Relaxed structures from a DFT study of Co on Zn's site in ZnS (F-43m)

They can include metastable forms and reference structures, such as a clean host or a free molecule. Learned potentials proposed many of the starting structures, and made any amorphous part.

A periodic cell (CoS128Zn127, net moment 3 μB), relaxed in HSE06:
256
Lattice="-10.8506 10.8506 10.8506 10.8506 -10.8506 10.8506 10.8506 10.8506 -10.8506" pbc="T T T"
S 9.504 9.504 -9.503
Zn 10.849 8.14 -8.141
Zn 8.14 10.85 -8.14
S 9.495 6.783 -6.783
S 6.783 9.495 -6.784
Zn 5.425 5.425 -5.425
Zn 10.85 5.426 -5.426
Zn 8.138 8.138 -5.426
Zn 5.426 10.851 -5.426
S 4.069 4.069 -4.069
S 9.494 4.069 -4.07
S 14.92 4.069 -4.069
S 6.782 6.782 -4.07
S 12.207 6.782 -4.069
S 4.069 9.494 -4.07
S 9.494 9.494 -4.069
S 6.781 12.207 -4.069
S 4.068 14.92 -4.069
Zn 5.424 2.712 -2.712
Zn 10.85 2.713 -2.713
Zn 16.276 2.712 -2.712
Zn 2.712 5.425 -2.712
Zn 8.138 5.425 -2.713
Zn 13.563 5.425 -2.713
Zn 5.425 8.138 -2.713
Zn 10.85 8.138 -2.713
Zn 2.713 10.85 -2.713
Zn 8.138 10.851 -2.713
Zn 5.425 13.563 -2.713
Zn 2.712 16.276 -2.712
S 4.068 1.356 -1.356
S 9.494 1.356 -1.357
S 14.919 1.356 -1.356
S 1.356 4.068 -1.356
S 6.781 4.069 -1.356
S 12.207 4.069 -1.356
S 4.069 6.781 -1.356
S 9.494 6.781 -1.356
S 1.356 9.494 -1.356
S 6.781 9.494 -1.356
S 4.069 12.207 -1.356
S 1.356 14.919 -1.356
Co 0 0 -0.001
Zn 5.425 0 0
Zn 10.85 0 0
Zn 16.276 0 0
Zn 2.71 2.71 0.001
Zn 8.138 2.713 0
Zn 13.563 2.713 0
Zn 0 5.425 0
Zn 5.424 5.424 0
Zn 10.85 5.425 0
Zn 2.712 8.138 0
Zn 8.137 8.137 0
Zn 0 10.85 0
Zn 5.425 10.85 0
Zn 2.712 13.563 0
Zn 0 16.276 0
S 1.346 1.347 1.347
S 4.068 -1.356 1.356
S 9.494 -1.357 1.357
S 14.919 -1.356 1.356
S 6.781 1.356 1.356
S 12.207 1.356 1.356
S 17.632 1.356 1.356
S -1.356 4.068 1.356
S 4.067 4.067 1.356
S 9.494 4.069 1.356
S 14.919 4.069 1.356
S 1.356 6.782 1.356
S 6.781 6.781 1.356
S 12.207 6.781 1.356
S -1.357 9.494 1.357
S 4.069 9.494 1.356
S 9.494 9.494 1.356
S 1.356 12.207 1.357
S 6.781 12.207 1.356
S -1.357 14.919 1.356
S 4.069 14.92 1.356
S 1.356 17.633 1.356
Zn 5.425 -2.713 2.712
Zn 10.85 -2.713 2.713
Zn 16.276 -2.712 2.712
Zn 2.71 0.001 2.71
Zn 8.138 0 2.713
Zn 13.563 0 2.713
Zn 0.001 2.71 2.71
Zn 5.425 2.712 2.712
Zn 10.85 2.713 2.713
Zn 16.276 2.712 2.712
Zn -2.713 5.425 2.712
Zn 2.712 5.425 2.712
Zn 8.137 5.425 2.713
Zn 13.563 5.425 2.713
Zn 0 8.138 2.713
Zn 5.425 8.138 2.713
Zn 10.85 8.138 2.713
Zn -2.713 10.85 2.713
Zn 2.713 10.851 2.713
Zn 8.138 10.85 2.713
Zn 0 13.563 2.713
Zn 5.425 13.563 2.713
Zn -2.713 16.276 2.712
Zn 2.712 16.276 2.712
S 4.069 -4.069 4.069
S 9.494 -4.07 4.07
S 14.92 -4.069 4.069
S 1.356 -1.356 4.069
S 6.781 -1.357 4.069
S 12.207 -1.357 4.069
S -1.356 1.356 4.069
S 4.067 1.356 4.067
S 9.494 1.356 4.069
S 14.919 1.356 4.069
S -4.069 4.069 4.069
S 1.356 4.067 4.067
S 6.781 4.069 4.069
S 12.207 4.07 4.07
S -1.357 6.781 4.069
S 4.068 6.781 4.069
S 9.494 6.782 4.069
S -4.07 9.494 4.07
S 1.356 9.494 4.069
S 6.781 9.494 4.069
S -1.357 12.207 4.069
S 4.069 12.207 4.07
S -4.069 14.92 4.069
S 1.356 14.92 4.069
Zn 5.425 -5.426 5.425
Zn 10.85 -5.427 5.426
Zn 2.712 -2.713 5.425
Zn 8.138 -2.713 5.425
Zn 13.563 -2.713 5.425
Zn 0 0 5.425
Zn 5.424 0 5.424
Zn 10.85 0 5.425
Zn -2.713 2.712 5.425
Zn 2.712 2.712 5.425
Zn 8.137 2.713 5.425
Zn 13.563 2.713 5.425
Zn -5.426 5.425 5.425
Zn 0 5.424 5.424
Zn 5.425 5.425 5.425
Zn 10.85 5.426 5.426
Zn -2.713 8.138 5.425
Zn 2.713 8.138 5.425
Zn 8.138 8.138 5.426
Zn -5.427 10.851 5.426
Zn 0 10.85 5.425
Zn 5.426 10.85 5.426
Zn -2.713 13.563 5.425
Zn 2.713 13.563 5.425
S 9.495 -6.784 6.783
S 6.782 -4.07 6.782
S 12.207 -4.069 6.782
S 4.069 -1.357 6.781
S 9.494 -1.356 6.782
S 1.356 1.356 6.782
S 6.781 1.356 6.781
S 12.207 1.356 6.782
S -1.357 4.069 6.782
S 4.068 4.069 6.781
S 9.494 4.069 6.782
S -4.07 6.782 6.782
S 1.356 6.781 6.781
S 6.781 6.781 6.782
S 12.206 6.783 6.783
S -6.784 9.495 6.783
S -1.357 9.494 6.782
S 4.069 9.494 6.782
S 9.494 9.494 6.782
S -4.069 12.207 6.782
S 1.356 12.207 6.782
S 6.783 12.206 6.784
Zn 10.85 -8.141 8.14
Zn 8.138 -5.426 8.138
Zn 5.425 -2.713 8.138
Zn 10.85 -2.713 8.138
Zn 2.712 0 8.138
Zn 8.137 0 8.137
Zn 0 2.713 8.138
Zn 5.425 2.713 8.138
Zn 10.85 2.712 8.138
Zn -2.713 5.425 8.138
Zn 2.712 5.425 8.138
Zn 8.138 5.426 8.138
Zn -5.426 8.138 8.138
Zn 0 8.137 8.138
Zn 5.426 8.138 8.138
Zn 10.852 8.14 8.141
Zn -8.141 10.849 8.141
Zn -2.713 10.851 8.138
Zn 2.712 10.85 8.138
Zn 8.141 10.851 8.141
S 9.504 -9.504 9.504
S 6.783 -6.784 9.495
S 4.069 -4.07 9.494
S 9.494 -4.069 9.494
S 1.356 -1.357 9.494
S 6.781 -1.356 9.494
S -1.357 1.356 9.494
S 4.069 1.356 9.494
S 9.494 1.356 9.494
S -4.07 4.07 9.494
S 1.356 4.069 9.494
S 6.781 4.069 9.494
S -6.784 6.783 9.495
S -1.357 6.781 9.494
S 4.069 6.782 9.494
S 9.494 6.782 9.495
S -9.504 9.504 9.504
S -4.069 9.494 9.494
S 1.356 9.494 9.494
S 6.782 9.494 9.494
Zn 8.14 -8.141 10.85
Zn -8.141 8.14 10.85
Zn 5.426 -5.426 10.851
Zn 2.713 -2.713 10.851
Zn 8.138 -2.713 10.851
Zn 0 0 10.851
Zn 5.425 0 10.851
Zn -2.713 2.713 10.851
Zn 2.713 2.713 10.851
Zn 8.138 2.713 10.851
Zn -5.427 5.426 10.851
Zn 0 5.425 10.851
Zn 5.426 5.426 10.851
Zn -2.713 8.138 10.851
Zn 2.712 8.138 10.851
Zn 8.141 8.141 10.852
S 6.781 -4.069 12.207
S 4.069 -1.357 12.207
S 1.356 1.356 12.207
S 6.781 1.356 12.207
S -1.357 4.069 12.207
S 4.069 4.07 12.207
S -4.069 6.782 12.207
S 1.356 6.781 12.207
S 6.783 6.783 12.206
Zn 5.425 -2.713 13.563
Zn 2.712 0 13.563
Zn 0 2.713 13.563
Zn 5.425 2.713 13.563
Zn -2.713 5.425 13.563
Zn 2.713 5.425 13.563
S 4.068 -4.069 14.92
S 1.356 -1.356 14.92
S -1.357 1.356 14.919
S 4.069 1.356 14.92
S -4.069 4.069 14.92
S 1.356 4.069 14.92
Zn 2.712 -2.713 16.276
Zn 0 0 16.276
Zn -2.713 2.712 16.276
Zn 2.712 2.712 16.276
S 1.356 1.356 17.633

A periodic cell (CoS128Zn127, charge -1, net moment 2 μB), relaxed in HSE06:
256
Lattice="-10.8506 10.8506 10.8506 10.8506 -10.8506 10.8506 10.8506 10.8506 -10.8506" pbc="T T T"
Co 10.767 10.769 -10.768
S 9.442 9.441 -9.442
Zn 10.835 8.14 -8.14
Zn 8.14 10.835 -8.14
S 9.492 6.764 -6.765
S 6.764 9.492 -6.765
Zn 5.423 5.423 -5.423
Zn 10.85 5.419 -5.419
Zn 8.136 8.136 -5.43
Zn 10.849 10.849 -5.444
Zn 5.419 10.851 -5.419
S 4.069 4.069 -4.069
S 9.495 4.062 -4.062
S 14.921 4.068 -4.068
S 6.78 6.78 -4.066
S 12.21 6.781 -4.069
S 4.062 9.495 -4.062
S 9.494 9.494 -4.072
S 6.781 12.21 -4.069
S 4.068 14.921 -4.068
Zn 5.416 2.706 -2.706
Zn 10.852 2.708 -2.708
Zn 16.287 2.712 -2.712
Zn 2.706 5.416 -2.706
Zn 8.136 5.423 -2.711
Zn 13.566 5.426 -2.714
Zn 5.423 8.136 -2.711
Zn 10.85 8.139 -2.719
Zn 2.708 10.852 -2.708
Zn 8.139 10.85 -2.719
Zn 5.426 13.566 -2.714
Zn 2.712 16.287 -2.712
S 4.067 1.359 -1.359
S 9.493 1.354 -1.354
S 14.924 1.355 -1.355
S 1.359 4.068 -1.359
S 6.782 4.069 -1.356
S 12.209 4.068 -1.355
S 4.069 6.782 -1.356
S 9.495 6.782 -1.357
S 1.354 9.493 -1.354
S 6.782 9.496 -1.357
S 4.068 12.209 -1.355
S 1.355 14.924 -1.355
Zn 5.405 0.001 -0.001
Zn 10.851 -0.001 0.001
Zn 16.295 -0.001 0.001
Zn 2.684 2.684 0.022
Zn 8.132 2.711 0.002
Zn 13.57 2.711 -0.001
Zn 0.001 5.406 -0.001
Zn 5.422 5.422 0.003
Zn 10.851 5.425 0
Zn 2.711 8.132 0.002
Zn 8.139 8.139 0
Zn 10.849 10.849 -0.001
Zn -0.001 10.851 0.001
Zn 5.425 10.851 0
Zn 2.711 13.57 -0.001
Zn -0.002 16.295 0.001
S 1.335 1.335 1.313
S 4.061 -1.355 1.355
S 9.493 -1.356 1.356
S 14.922 -1.356 1.356
S 6.778 1.356 1.356
S 12.208 1.356 1.356
S 17.639 1.359 1.355
S -1.355 4.062 1.355
S 4.072 4.072 1.354
S 9.494 4.069 1.356
S 14.92 4.069 1.357
S 1.355 6.779 1.356
S 6.784 6.784 1.356
S 12.206 6.782 1.357
S -1.356 9.493 1.356
S 4.069 9.494 1.356
S 9.494 9.494 1.357
S 1.356 12.208 1.356
S 6.782 12.206 1.357
S -1.356 14.922 1.356
S 4.069 14.92 1.357
S 1.359 17.639 1.355
Zn 5.412 -2.703 2.703
Zn 10.851 -2.712 2.712
Zn 16.28 -2.715 2.715
Zn 2.676 0.037 2.67
Zn 8.132 0.001 2.711
Zn 13.569 0 2.712
Zn 0.037 2.676 2.67
Zn 5.416 2.713 2.711
Zn 10.851 2.713 2.713
Zn 16.287 2.706 2.704
Zn -2.703 5.412 2.703
Zn 2.713 5.416 2.711
Zn 8.137 5.427 2.715
Zn 13.565 5.425 2.713
Zn 0.001 8.132 2.711
Zn 5.427 8.138 2.715
Zn 10.852 8.139 2.718
Zn -2.712 10.851 2.712
Zn 2.713 10.851 2.713
Zn 8.139 10.852 2.718
Zn 0 13.569 2.712
Zn 5.425 13.565 2.713
Zn -2.715 16.28 2.715
Zn 2.706 16.287 2.704
S 4.069 -4.069 4.069
S 9.495 -4.067 4.067
S 14.916 -4.071 4.071
S 1.359 -1.355 4.062
S 6.78 -1.358 4.068
S 12.208 -1.355 4.068
S -1.355 1.359 4.062
S 4.067 1.353 4.066
S 9.493 1.356 4.068
S 14.919 1.36 4.069
S -4.069 4.069 4.069
S 1.353 4.067 4.066
S 6.781 4.069 4.069
S 12.205 4.07 4.069
S -1.358 6.78 4.068
S 4.069 6.782 4.069
S 9.493 6.783 4.07
S -4.067 9.495 4.067
S 1.356 9.494 4.068
S 6.783 9.493 4.07
S -1.355 12.208 4.068
S 4.07 12.205 4.069
S -4.071 14.916 4.071
S 1.359 14.919 4.069
Zn 5.424 -5.424 5.423
Zn 10.847 -5.428 5.428
Zn 2.706 -2.704 5.414
Zn 8.135 -2.713 5.423
Zn 13.562 -2.714 5.427
Zn 5.419 0.002 5.418
Zn 10.85 0 5.425
Zn -2.705 2.707 5.414
Zn 2.712 2.712 5.414
Zn 8.137 2.715 5.426
Zn 13.564 2.715 5.424
Zn -5.424 5.424 5.423
Zn 0.002 5.419 5.418
Zn 5.427 5.427 5.426
Zn 10.853 5.432 5.431
Zn -2.713 8.135 5.424
Zn 2.715 8.137 5.426
Zn 8.147 8.147 5.439
Zn -5.428 10.848 5.428
Zn 0 10.85 5.426
Zn 5.432 10.853 5.431
Zn -2.715 13.562 5.427
Zn 2.715 13.564 5.425
S 9.497 -6.778 6.778
S 6.782 -4.069 6.782
S 12.207 -4.069 6.781
S 4.069 -1.357 6.781
S 9.494 -1.357 6.782
S 1.355 1.355 6.777
S 6.781 1.354 6.78
S 12.206 1.358 6.782
S -1.358 4.069 6.781
S 4.068 4.068 6.78
S 9.493 4.07 6.781
S -4.069 6.782 6.782
S 1.354 6.781 6.78
S 6.782 6.782 6.781
S 12.204 6.784 6.783
S -6.779 9.497 6.778
S -1.357 9.494 6.782
S 4.07 9.493 6.781
S 9.495 9.495 6.789
S -4.069 12.207 6.782
S 1.358 12.206 6.782
S 6.784 12.204 6.783
Zn 8.139 -5.435 8.137
Zn 5.425 -2.713 8.136
Zn 10.848 -2.718 8.14
Zn 2.71 0.001 8.131
Zn 8.138 0 8.137
Zn 0 2.711 8.131
Zn 5.426 2.714 8.135
Zn 10.851 2.719 8.14
Zn -2.714 5.425 8.136
Zn 2.713 5.426 8.135
Zn 8.146 5.437 8.144
Zn -5.435 8.139 8.137
Zn 0 8.138 8.137
Zn 5.437 8.146 8.144
Zn -2.718 10.849 8.14
Zn 2.719 10.851 8.14
Zn 10.828 -8.166 8.166
Zn 10.888 8.18 8.174
Zn -8.167 10.828 8.167
Zn 8.18 10.888 8.174
S 9.538 -9.515 9.515
S 6.784 -6.783 9.497
S 4.07 -4.069 9.496
S 9.494 -4.072 9.495
S 1.356 -1.357 9.493
S 6.782 -1.357 9.495
S -1.357 1.356 9.493
S 4.068 1.355 9.492
S 9.494 1.357 9.494
S -4.069 4.07 9.496
S 1.355 4.068 9.492
S 6.781 4.069 9.491
S -6.784 6.784 9.497
S -1.357 6.782 9.495
S 4.069 6.781 9.491
S 9.496 6.788 9.492
S -9.516 9.538 9.516
S -4.072 9.494 9.495
S 1.357 9.494 9.494
S 6.789 9.496 9.492
Zn 8.18 -8.174 10.813
Zn 5.432 -5.431 10.848
Zn 8.139 -2.718 10.849
Zn 2.708 2.708 10.849
Zn -5.432 5.432 10.848
Zn -2.719 8.139 10.849
Zn -8.175 8.18 10.813
Zn 2.713 -2.713 10.85
Zn 5.425 0 10.85
Zn -2.713 2.713 10.85
Zn 8.139 2.718 10.851
Zn 0 5.425 10.85
Zn 5.419 5.419 10.851
Zn 2.718 8.139 10.851
Zn 8.14 8.14 10.866
S 6.783 -4.07 12.208
S 4.069 -1.356 12.207
S 1.354 1.354 12.208
S 6.782 1.357 12.205
S -1.356 4.069 12.207
S 4.062 4.062 12.206
S -4.071 6.783 12.208
S 1.357 6.782 12.205
S 6.764 6.764 12.209
Zn 5.427 -2.715 13.564
Zn 2.711 -0.002 13.569
Zn -0.002 2.711 13.569
Zn 5.423 2.711 13.565
Zn -2.715 5.427 13.563
Zn 2.711 5.423 13.565
S 4.069 -4.069 14.92
S 1.355 -1.356 14.923
S -1.356 1.356 14.923
S 4.069 1.356 14.919
S -4.069 4.069 14.919
S 1.356 4.069 14.919
Zn 2.713 -2.712 16.285
Zn 0.001 0.001 16.295
Zn -2.712 2.713 16.285
Zn 2.706 2.706 16.285
S 1.359 1.359 17.634

A periodic cell (CoS128Zn127, net moment 3 μB), relaxed in DD-r2SCAN (18.4% exact exchange):
256
Lattice="-10.7864 10.7864 10.7864 10.7864 -10.7864 10.7864 10.7864 10.7864 -10.7864" pbc="T T T"
S 9.443 9.444 -9.444
Zn 10.784 8.091 -8.091
Zn 8.091 10.785 -8.091
S 9.438 6.742 -6.742
S 6.742 9.438 -6.742
Zn 5.392 5.393 -5.393
Zn 10.786 5.394 -5.394
Zn 8.089 8.09 -5.393
Zn 5.393 10.787 -5.394
S 4.044 4.045 -4.044
S 9.438 4.045 -4.045
S 14.831 4.045 -4.045
S 6.741 6.742 -4.045
S 12.134 6.742 -4.045
S 4.045 9.438 -4.045
S 9.438 9.438 -4.045
S 6.741 12.135 -4.045
S 4.044 14.831 -4.045
Zn 5.392 2.696 -2.696
Zn 10.786 2.697 -2.697
Zn 16.179 2.696 -2.696
Zn 2.696 5.393 -2.696
Zn 8.089 5.393 -2.696
Zn 13.482 5.393 -2.696
Zn 5.393 8.09 -2.696
Zn 10.786 8.09 -2.696
Zn 2.696 10.786 -2.697
Zn 8.089 10.786 -2.696
Zn 5.393 13.483 -2.697
Zn 2.696 16.18 -2.696
S 4.043 1.348 -1.348
S 9.438 1.348 -1.348
S 14.83 1.348 -1.348
S 1.347 4.044 -1.348
S 6.741 4.045 -1.348
S 12.134 4.045 -1.348
S 4.044 6.741 -1.348
S 9.437 6.741 -1.348
S 1.348 9.438 -1.348
S 6.741 9.438 -1.348
S 4.044 12.135 -1.348
S 1.348 14.831 -1.348
Co 0 0 0.001
Zn 5.392 0 0
Zn 10.786 0 0
Zn 16.179 0 0
Zn 2.694 2.695 0.002
Zn 8.089 2.697 0
Zn 13.482 2.697 0
Zn -0.001 5.393 0
Zn 5.392 5.393 0
Zn 10.786 5.393 0
Zn 2.696 8.09 0
Zn 8.089 8.09 0
Zn -0.001 10.786 0
Zn 5.393 10.786 0
Zn 2.696 13.483 0
Zn -0.001 16.18 0
S 4.043 -1.348 1.348
S 9.438 -1.348 1.349
S 14.83 -1.348 1.348
S 1.342 1.343 1.343
S 6.741 1.348 1.348
S 12.134 1.348 1.349
S 17.528 1.348 1.348
S -1.349 4.044 1.348
S 4.044 4.044 1.348
S 9.438 4.045 1.349
S 14.831 4.045 1.349
S 1.348 6.742 1.348
S 6.741 6.741 1.348
S 12.134 6.741 1.349
S -1.349 9.438 1.349
S 4.044 9.438 1.349
S 9.437 9.438 1.348
S 1.348 12.135 1.349
S 6.741 12.135 1.348
S -1.349 14.831 1.348
S 4.044 14.831 1.349
S 1.347 17.529 1.348
Zn 5.392 -2.696 2.696
Zn 10.786 -2.697 2.697
Zn 16.179 -2.696 2.697
Zn 2.694 0.001 2.695
Zn 8.089 0 2.697
Zn 13.482 0 2.697
Zn 0.001 2.695 2.695
Zn 5.393 2.696 2.697
Zn 10.786 2.697 2.697
Zn 16.18 2.696 2.696
Zn -2.697 5.392 2.696
Zn 2.696 5.393 2.697
Zn 8.089 5.393 2.697
Zn 13.483 5.393 2.697
Zn -0.001 8.09 2.697
Zn 5.393 8.09 2.697
Zn 10.786 8.09 2.697
Zn -2.697 10.786 2.697
Zn 2.696 10.786 2.697
Zn 8.089 10.786 2.697
Zn -0.001 13.483 2.697
Zn 5.393 13.483 2.697
Zn -2.697 16.179 2.697
Zn 2.696 16.18 2.696
S 4.044 -4.045 4.045
S 9.438 -4.045 4.046
S 14.831 -4.045 4.045
S 1.347 -1.348 4.044
S 6.741 -1.348 4.045
S 12.134 -1.348 4.045
S -1.349 1.348 4.044
S 4.044 1.348 4.044
S 9.437 1.348 4.045
S 14.831 1.348 4.045
S -4.045 4.045 4.045
S 1.348 4.044 4.044
S 6.741 4.045 4.045
S 12.134 4.045 4.046
S -1.349 6.741 4.045
S 4.044 6.741 4.045
S 9.437 6.742 4.045
S -4.046 9.438 4.046
S 1.348 9.438 4.045
S 6.741 9.438 4.045
S -1.349 12.135 4.045
S 4.045 12.135 4.045
S -4.045 14.831 4.045
S 1.348 14.831 4.045
Zn 5.392 -5.393 5.393
Zn 10.786 -5.394 5.394
Zn 2.696 -2.696 5.393
Zn 8.089 -2.697 5.393
Zn 13.482 -2.697 5.393
Zn -0.001 0 5.393
Zn 5.392 0 5.393
Zn 10.786 0 5.393
Zn -2.697 2.696 5.393
Zn 2.696 2.696 5.394
Zn 8.089 2.697 5.394
Zn 13.482 2.697 5.393
Zn -5.394 5.393 5.393
Zn -0.001 5.393 5.393
Zn 5.393 5.393 5.394
Zn 10.785 5.394 5.394
Zn -2.697 8.09 5.393
Zn 2.696 8.09 5.394
Zn 8.09 8.09 5.394
Zn -5.394 10.787 5.394
Zn -0.001 10.786 5.393
Zn 5.393 10.786 5.394
Zn -2.697 13.483 5.393
Zn 2.696 13.483 5.393
S 9.438 -6.742 6.743
S 6.741 -4.045 6.742
S 12.134 -4.045 6.742
S 4.044 -1.348 6.742
S 9.437 -1.348 6.742
S 1.348 1.348 6.742
S 6.741 1.348 6.741
S 12.134 1.348 6.742
S -1.349 4.045 6.742
S 4.044 4.045 6.742
S 9.437 4.045 6.742
S -4.046 6.742 6.742
S 1.348 6.741 6.741
S 6.741 6.742 6.742
S 12.134 6.742 6.743
S -6.743 9.438 6.743
S -1.349 9.438 6.742
S 4.044 9.438 6.742
S 9.438 9.439 6.743
S -4.046 12.135 6.742
S 1.348 12.135 6.742
S 6.742 12.135 6.742
Zn 10.784 -8.091 8.092
Zn 8.089 -5.393 8.09
Zn 5.393 -2.697 8.09
Zn 10.786 -2.696 8.09
Zn 2.696 0 8.09
Zn 8.089 0 8.09
Zn -0.001 2.697 8.09
Zn 5.393 2.697 8.09
Zn 10.786 2.697 8.09
Zn -2.697 5.393 8.09
Zn 2.696 5.393 8.09
Zn 8.09 5.394 8.09
Zn -5.394 8.09 8.09
Zn -0.001 8.089 8.09
Zn 5.393 8.09 8.09
Zn 10.787 8.091 8.092
Zn -8.092 10.785 8.092
Zn -2.697 10.786 8.09
Zn 2.696 10.786 8.09
Zn 8.09 10.788 8.091
S 9.444 -9.445 9.444
S 6.742 -6.743 9.439
S 4.045 -4.045 9.438
S 9.438 -4.045 9.438
S 1.348 -1.349 9.438
S 6.741 -1.348 9.438
S -1.349 1.348 9.438
S 4.044 1.348 9.438
S 9.437 1.348 9.438
S -4.046 4.045 9.438
S 1.348 4.045 9.438
S 6.741 4.045 9.438
S -6.743 6.742 9.439
S -1.349 6.741 9.438
S 4.044 6.742 9.438
S 9.438 6.742 9.439
S -9.445 9.444 9.444
S -4.045 9.438 9.438
S 1.347 9.438 9.438
S 6.742 9.438 9.439
Zn 8.091 -8.092 10.785
Zn 5.393 -5.394 10.787
Zn 2.696 -2.697 10.787
Zn 8.089 -2.697 10.787
Zn 0 0 10.787
Zn 5.393 0 10.787
Zn -2.697 2.697 10.787
Zn 2.696 2.697 10.787
Zn 8.089 2.696 10.787
Zn -5.394 5.394 10.787
Zn -0.001 5.393 10.787
Zn 5.393 5.394 10.786
Zn -8.092 8.092 10.785
Zn -2.697 8.09 10.787
Zn 2.696 8.09 10.787
Zn 8.09 8.091 10.788
S 6.741 -4.045 12.135
S 4.044 -1.348 12.135
S 1.348 1.348 12.135
S 6.741 1.348 12.135
S -1.349 4.045 12.135
S 4.045 4.045 12.135
S -4.046 6.742 12.135
S 1.348 6.741 12.135
S 6.742 6.742 12.135
Zn 5.393 -2.697 13.483
Zn 2.696 0 13.483
Zn -0.001 2.697 13.483
Zn 5.393 2.696 13.483
Zn -2.697 5.393 13.483
Zn 2.696 5.393 13.483
S 4.044 -4.045 14.832
S 1.348 -1.348 14.831
S -1.349 1.348 14.831
S 4.044 1.348 14.832
S -4.045 4.045 14.832
S 1.348 4.045 14.832
Zn 2.696 -2.696 16.18
Zn -0.001 0 16.18
Zn -2.697 2.696 16.18
Zn 2.696 2.696 16.18
S 1.347 1.348 17.529
